First-principles data

underdense amorphous InGaZnO4 of density 5.24 g/cm³, O atom (neighbours Zn at 1.95 Å (which has 4 O), Ga at 1.96 Å (4 O), In at 2.11 Å (5 O), In at 2.26 Å (6 O); 2.46 Å from the defect) at interstitial H (charge -1; as H on metal; nearest metals Ga at 1.6 Å, Ga at 1.8 Å, Ga at 2.6 Å, Zn at 2.7 Å and Zn at 3.4 Å)
functional: HSE06 on r²SCAN geometries
remark: such values missed their lab check; a learned potential made the glass; usually not the lowest form at this charge
nuclear quadrupole coupling constant C_Q of ¹⁷O: 3.64 MHz
quadrupole asymmetry parameter η: 0.24